Computed values

Task: estimate the DFT (r2SCAN) result for Ba₃CaSn₂Sb₄ (No. 5) (remark: doubtful: it includes the strain energy of another functional's geometry).
Answer: enthalpy of mixing ΔH_mix from the Immm end members Ba₂SnSb₂ and Ca₂SnSb₂ 25.67 meV atom⁻¹